Computed values

DFT (r2SCAN) predicts that Ta2WMo (Fm-3m, No. 225) has an average volume of tantalum atoms by Bader partitioning of 15.1 Å³, an average volume of tungsten atoms by Bader partitioning of 19.5 Å³ and an average volume of molybdenum atoms by Bader partitioning of 17.2 Å³. DFT (r2SCAN) gives YMg2Pd2 (I4/mmm, No. 139) an abs. cross section per particle volume (small sphere in water, 400–700 nm) of 29 μm²/μm³ and an abs. cross section per particle volume (small sphere in water, 700–1350 nm) of 3.6 μm²/μm³. DFT (r2SCAN) predicts that MnAl4 (Cm, No. 8) (remark: metallic, and in good metals electrons carry most of the heat) has a B/G ratio of 1.37, a longitudinal sound velocity vL of 7.04 km/s, a transverse speed of sound of 4.28 km/s, an average acoustic velocity of 4.73 km/s, a θ_Debye of 575 K and a κph,min of 1.4 W/mK. DFT (r2SCAN) gives Pd4Al3Si (R3) a modulus of rigidity (G) of 74.3 GPa, an elastic modulus of 195 GPa, a Poisson's ratio (μ) of 0.31, a calculated density of 7.81 g/cm3, a bulk modulus −V(∂P/∂V) of 170 GPa and a universal elastic anisotropy index of 0.06. r²SCAN+rVV10 predicts that KCaPrBr6 (P-31c, No. 163) has a dNN(Ca–Br) of 2.88 Å, a dNN(Pr–Br) of 2.92 Å and a dNN(K–Br) of 3.25 Å. r²SCAN+rVV10 gives C17H15CuNO4 (P-1) an average volume of nitrogen atoms by Bader partitioning of 13.3 Å³, an average volume of hydrogen atoms by Bader partitioning of 6.6 Å³, an average volume of copper atoms by Bader partitioning of 9.3 Å³, an average volume of carbon atoms by Bader partitioning of 9.8 Å³ and an average volume of oxygen atoms by Bader partitioning of 15.6 Å³. DFT (r2SCAN) predicts that K2PuAs2O6 (C2/m, No. 12) has a NV (300 K) of 4.9e+20 cm^-3, a spacing between the uppermost valence band and the next one of like spin of 0.00 eV and a splitting between the highest spin-up and highest spin-down valence states of 0.70 eV. r²SCAN+rVV10 gives C9H10ClNO3 (Cc) (remark: elastically unstable) an elastic modulus c44 of -1.7 GPa, an elastic modulus c55 of 9.8 GPa, an elastic modulus c66 of 6.0 GPa, an elastic modulus c15 of -0.8 GPa, an elastic modulus c25 of 3.8 GPa and an elastic modulus c35 of -6.7 GPa. DFT (r2SCAN) predicts that kappa-phase Zr9Mo4Co has a N(EF) of 0.91 per eV per atom. r²SCAN+rVV10 gives IrPtBi6 (C2/m, No. 12) a volume per atom of 29.1 Å³ per atom. DFT (r2SCAN) gives LaSiF (Cmcm, No. 63) (remark: metallic, and in good metals electrons carry most of the heat) a B/G ratio of 1.69, a longitudinal sound velocity vL of 5.56 km/s, a transverse speed of sound of 3.20 km/s, an average acoustic velocity of 3.55 km/s, a θ_Debye of 394 K and a κph,min of 0.92 W/mK. DFT (r2SCAN) predicts that Sc4PdCu2Ag (R-3m, No. 166) has a (Vxx − Vyy)/Vzz at the Ag site of 0.00. DFT (r2SCAN) gives Ir2O5 (C2/c) an elastic modulus c46 of -13.0 GPa. DFT (r2SCAN) predicts that La6Ru2Rh (C2/m) has a magnetic moment per atom of 0.05 Bohr magnetons per atom. DFT (r2SCAN) predicts that thulium pentaphosphide (TmP5) (P21/m, No. 11) has an avg. Bader charge (Tm) of 1.83 e and an avg. Bader charge (P) of -0.37 e. hybrid DFT (HSE06) predicts that thorium disulfide (ThS2) (Fm-3m, No. 225) has a calculated minimum direct energy gap of 3.36 eV, a calculated band-gap energy (incl. SOC) of 3.34 eV and a calculated direct band gap with SOC of 3.35 eV.